Q: What does r2SCAN+rVV10//rev-vdW-DF2 give for RuCl2(CO)3(a) → RuCl2(CO)2(a) + CO(a) on boron-precovered ruthenium (0001) at 23.6 B nm⁻² (simulation cell of 1.02 nm² in the surface plane) (remark: the same calculation in rev-vdW-DF2 missed its lab check on clean surfaces' barriers; the layer has a lower arrangement that the search missed; the barrier may be too high, as the path starts above the reactants' lowest state; the saddle has no imaginary mode on a rigid slab; the search may have missed a lower arrangement of the layer; a lower path, on which other bonds change too, may exist)?
A: The transition-state energy referenced to the vapor-phase reactant is -2.16 eV and the change in apparent activation energy relative to the clean surface, both measured from the gas phase is 3.06 eV.

Task: estimate the LDA on r2SCAN+rVV10 geometries result for a free-standing (111) film of 6 cation layers cut from polar orthorhombic (Pca21) HfO2 (polar axis c, with 1 × (OH⁻ added on the positive face and H⁺ added on the negative face), doped with 1 La for Hf and 1 interstitial H per 45 Å² cell, dopants in the outermost cation layer at the polarization's positive face) (remark: not checked against measurements; includes a lasting rearrangement of the host).
Answer: energy of solution of hexagonal La2O3 with uptake of H2O and formation of monoclinic HfO2 -2.553 eV per La

Task: estimate the HSE06 ΔSCF on r2SCAN+rVV10 geometries result for a C atom (bonded to O and 2 C, and to As of the surface) of intact adsorbed hexafluoroacetylacetone (enol) on clean (110)-oriented In0.5Ga0.5As surface (coverage = 0.69/nm2) (remark: its lab check passed, but had no case like this; the alloy is an ordered stand-in).
Answer: C 1s core-level binding energy (CLBE, from the surface's pre-adsorption vacuum level, aligned to one measured peak) 291.66 eV

Q: What does RPBE on rescaled r2SCAN geometries give for an unsupported (110) film with a thickness of 0.64 nm, made of hafnium nitride in Fm-3m, No. 225 (4 atomic layers, in a competing nonmagnetic state) (remark: not checked against measurements; functionals differ widely on its moments; another spin state competes)?
A: The ballistic conductance per unit area along [1-10] at 300 K is 0.727 ×10¹⁵ S/m² and the ballistic conductance per unit area along [001] at 300 K is 0.504 ×10¹⁵ S/m².

Task: estimate the r²SCAN result for the Cl-O pair (Cl on Ni's site and O off-centre on a vacant Ni site) in NiAl in Pm-3m (CsCl type structure, 108-site supercell, 2.65 Å apart, on lattice sites 2.86 Å apart, sharing 2 host neighbours, O beside 4 Al and 1 Ni) (remark: not checked against measurements; may include binding to the vacancy beside O; the interaction reaches far, so further shells and periodic images may matter).
Answer: pair binding energy (positive when binding is favorable) 0.635 eV

Q: What does r2SCAN-D4//ωB97X-D3(BJ) give for the abstraction reaction Sn(CH3)4 + O → Sn(CH2)(CH3)3 + OH in the gas phase?
A: The ΔHr(T = 298 K) is -24.9 kJ/mol.

Task: estimate the harmonic transition-state theory on RPBE//rev-vdW-DF2 result for the surface step cod* + O* → cyclo[CH2CH2CHCHCH2CHCHCH]* + OH* on Ir(100) (cod: 1,5-cyclooctadiene).
Answer: log10 of the forward rate constant in s⁻¹ at 200 °C, per site at unit coverages 2.2, log10 of the forward rate constant in s⁻¹ at 300 °C, per site at unit coverages 4.0, log10 of the forward rate constant in s⁻¹ at 400 °C, per site at unit coverages 5.3 and log₁₀(k_−1/s⁻¹), reverse step, per site with θ = 1 for each reacting adsorbate, T = 300 °C -1.1

Q: What does LAK on r2SCAN geometries give for an O atom (bonded to 3 In and 1 Zn; 2.80 Å from the defect) at an O vacancy holding one H (charge -1; as H on metal; the missing O was bonded to 3 In and 1 Ga; nearest metals Ga at 1.6 Å, In at 1.8 Å, In at 2.3 Å, In at 2.7 Å and In at 3.4 Å) in In-Ga-Zn oxide (amorphous, 3:1:1 metal atomic ratio) (remark: such values missed their lab check; a learned potential made the glass; metals trap two of the electrons, and in HSE06 such forms are almost never as stable as charge +1)?
A: The electric quadrupole coupling constant C_Q of the O-17 nucleus is 2.15 MHz.

Q: What does r2SCAN+rVV10 give for the ligand transfer F* + HI → I* + HF, which hands I to a top In atom (originally bonded to 6 F) on InF3(01-12) (1.17 nm² cell)?
A: The atomic charge of the reacting In atom at the transition state from Bader analysis is 2.16 e, the atomic charge of the reacting F atom at the transition state from Bader analysis is -0.75 e, the atomic charge of the reacting H atom at the transition state from Bader analysis is 0.13 e and the atomic charge of the reacting I atom at the transition state from Bader analysis is 0.01 e.

Q: What does r2SCAN+rVV10 give for the reaction O-Ti(NMe2)3* + H2O → O-Ti(NMe2)2(OH)* + HNMe2 (co-reactant's ligand exchange; following O-H* + Ti(NMe2)4 → O-Ti(NMe2)3* + HNMe2; the grafted Ti is bonded to two O of the surface) on (-111) surface of monoclinic ZrO2, hydroxylated with 4.5 bridging OH per nm² (periodic cell with a 1.33 nm² cross section)?
A: The E_HOMO (slab, vs. vacuum, after reaction, any gas product removed) is -5.85 eV, the vacuum-aligned lowest empty level of the slab after reaction and purge of any gaseous product is -2.14 eV and the change in slab dipole per cell along the outward normal from before to after the step, once any volatile product has left is -0.14 e Å.

Q: What does transition-state theory on HSE06-D3(BJ)//r2SCAN+rVV10 give for the reaction NH2(g) + H* → NH3(g) (abstraction by a radical) at a surface N atom on InN(000-1) with adsorbed H (3/4 ML H, 1.30 nm² supercell) (remark: r2SCAN+rVV10 missed its lab check on barriers; the barrier may be largely the molecule's release from another site)?
A: The log10 of the rate in s⁻¹ per unoccupied site for gas-phase reactant at 1 Torr crossing the barrier at 400 °C is 3.1, the log10 of the rate in s⁻¹ per unoccupied site for gas-phase reactant at 1 Torr crossing the barrier at 550 °C is 3.2, the log10 of the rate in s⁻¹ per unoccupied site for gas-phase reactant at 1 Torr crossing the barrier at 700 °C is 3.3, the log10[k(400 °C)/s⁻¹], starting from the adsorbed state is 9.8, the log10[k(550 °C)/s⁻¹], starting from the adsorbed state is 10.4 and the log10[k(700 °C)/s⁻¹], starting from the adsorbed state is 10.9.

Task: estimate the r2SCAN+rVV10 result for the polar Pca2₁ phase of HfO2 with 12.5 cat.% Sc and compensating vacancies on 3.12% of O sites ((001) film, equibiaxial strain 0%, one SQS realization, cell contents Hf28Sc4O62).
Answer: density ρ 9.678 g/cm³ and ω_eff of the polar phonons 303 cm⁻¹

Q: What does r²SCAN give for Ti_{i} in nickel disilicide in Fm-3m, No. 225 (remark: not checked against measurements; the real crystal may never be dilute in its defects)?
A: The E_f − E_f,min for Ti sites, Si-rich limit bounded by zero native defect formation energy is 0.26 eV.

Task: estimate the GGA-PBEsol result for Cl substituting for Al at the Σ3 (111)[1-10] symmetric tilt grain boundary in CsCl-type RhAl (one solute atom per 0.61 nm²) (remark: not checked against measurements).
Answer: E_seg,min (from a substitutional site in bulk RhAl, negative if bound) -1.19 eV

Task: estimate the r2SCAN ΔSCF on r2SCAN+rVV10 geometries result for a C atom (in C8H12Pt; bonded to 3 C) of reacted Pt(MeCp)Me3 (split into C9H15Pt (on N and Si) and H (on N)) on adsorbate-free β-Si3N4(0001) (coverage = 0.67/nm2) (remark: its lab check passed, but had no case like this; the surface is metastable, as it has a lower form; other products may be lower; less sure, as electrons probably drifted into a level that the hole pulls down).
Answer: C 1s core-level binding energy (CLBE, from the surface's pre-adsorption vacuum level, aligned to one measured peak) 290.60 eV

Q: What does r2SCAN+rVV10 give for the ligand transfer O* + SOF2 → O-SOF* + F*, which hands F to a top In atom (originally bonded to 5 O) on bare bixbyite In2O3(111) (1.78 nm² cell) (remark: not checked against measurements)?
A: The energy change from the separated reactants to the product is -0.92 eV.